First-principles data

* Mo3B4 (Immm): PBEsol+DMFT largest lasting magnetic moment of any d shell in the paramagnetic regime 0.099 Bohr magnetons, max. instantaneous d moment 1.722 Bohr magnetons, m*/m_band 1.090
* TiOsTe (F-43m): PBEsol+DMFT largest lasting magnetic moment of any d shell in the paramagnetic regime 0.004 Bohr magnetons, max. instantaneous d moment 1.536 Bohr magnetons
* Nb3WAl2 (P4/mmm): PBEsol+DMFT largest lasting magnetic moment of any d shell in the paramagnetic regime 0.210 Bohr magnetons, max. instantaneous d moment 1.753 Bohr magnetons, m*/m_band 1.118
* PtRu (R-3m): PBEsol+DMFT largest lasting magnetic moment of any d shell in the paramagnetic regime 0.242 Bohr magnetons, max. instantaneous d moment 1.617 Bohr magnetons, m*/m_band 1.183
* PtPdTe3Se (Cm): PBEsol+DMFT largest lasting magnetic moment of any d shell in the paramagnetic regime 0.048 Bohr magnetons, max. instantaneous d moment 0.871 Bohr magnetons, m*/m_band 1.019
* TiTaZn4 (P4/mmm): PBEsol+DMFT largest lasting magnetic moment of any d shell in the paramagnetic regime 0.459 Bohr magnetons, max. instantaneous d moment 1.752 Bohr magnetons, m*/m_band 1.374
* Zr2TiPt3GeSi2 (Imm2), +2.25% shear strain between [010] and [001]: PBEsol+DMFT largest lasting magnetic moment of any d shell in the paramagnetic regime 0.021 Bohr magnetons, max. instantaneous d moment 1.560 Bohr magnetons
* TiTaZnC (R3m): PBEsol+DMFT largest lasting magnetic moment of any d shell in the paramagnetic regime 0.127 Bohr magnetons, max. instantaneous d moment 1.584 Bohr magnetons, m*/m_band 1.075
* Sc3PtRh2Ga3 (P-62m): PBEsol+DMFT largest lasting magnetic moment of any d shell in the paramagnetic regime 0.006 Bohr magnetons, max. instantaneous d moment 1.171 Bohr magnetons, m*/m_band 1.018
* fluorite-type cobalt disilicide: PBEsol+DMFT largest lasting magnetic moment of any d shell in the paramagnetic regime 0.038 Bohr magnetons, max. instantaneous d moment 1.274 Bohr magnetons, m*/m_band 1.107
* Co4ZrTaSi4 (Cmmm), -1.6% biaxial strain in the (001) plane: PBEsol+DMFT largest lasting magnetic moment of any d shell in the paramagnetic regime 0.099 Bohr magnetons, max. instantaneous d moment 1.334 Bohr magnetons, m*/m_band 1.214
* HfNbAg (P4/nmm): PBEsol+DMFT largest lasting magnetic moment of any d shell in the paramagnetic regime 0.134 Bohr magnetons, max. instantaneous d moment 1.741 Bohr magnetons, m*/m_band 1.060